SiN₂ in Pa3̄, (110)-oriented surface, film 6.3 angstroms in thickness by BEEF-vdW -> electron affinity χ 5.19 eV
LuH2Br in R-3m, sheet, 1 layer by rev-vdW-DF2 -> electron affinity χ 3.29 eV
BiKSTe in R3m, (112̄0)-oriented surface, film 8.6 angstroms in thickness by r2SCAN -> electron affinity χ 2.71 eV
Ca₂RbCl₅ in Immm, (100)-oriented surface, film 6.3 angstroms in thickness by HSE12 -> electron affinity χ 1.88 eV
In2HfCl2Br4 in C2/m, (001) surface, 6.0 Å film by r2SCAN -> electron affinity χ 3.63 eV
Ga₃InN₂Sb₂ in Cm, (010)-oriented surface, film 5.7 angstroms in thickness by r2SCAN+SOC -> electron affinity χ 4.21 eV
SnHf₂S₅Se in Cm, isolated sheet, 2-layer slab by HSE06+D3(BJ) (remark: doubtful) -> electron affinity χ 5.40 eV
HgCd₄Se₂Te₃ in R3m, (010)-oriented surface, film 9.0 angstroms in thickness by r2SCAN -> electron affinity χ 4.04 eV
PdAg₂F₄, thin film exposing the (010) face, about 9 Å thick, orientation given in the ordered crystal's axes, with hydrogen in place of the outermost fluorine by LDA -> electron affinity χ 5.30 eV
BaLiP in P6̄m2, (112̄0)-oriented surface, film 13.1 angstroms in thickness by HSE06 -> electron affinity χ 1.80 eV
CaLiAs, thin film exposing the (001) face, t ≈ 8 Å, outermost Ca atoms replaced with Ba by PBEsol -> electron affinity χ 1.39 eV
ThNF in R3̄m, (101̄0)-oriented surface, film 6.9 angstroms in thickness by r2SCAN -> electron affinity χ 2.41 eV
SnCa₂Te₃ in P3̄m1, (101̄0)-oriented surface, film 11.6 angstroms in thickness by HSE06 -> electron affinity χ 2.69 eV
MgLa2SnO6 in R-3, (11-20) surface, 5.7 Å film by optB88-vdW -> electron affinity χ 2.92 eV
Zn₅S₂SeTe₂ in I4̄m2, (100)-oriented surface, film 8.1 angstroms in thickness by PBEsol -> electron affinity χ 3.72 eV
CaBaAsF, thin film exposing the (101) face, about 8 Å thick, orientation given in the ordered crystal's axes, with zinc in place of the outermost calcium by r2SCAN -> electron affinity χ 2.87 eV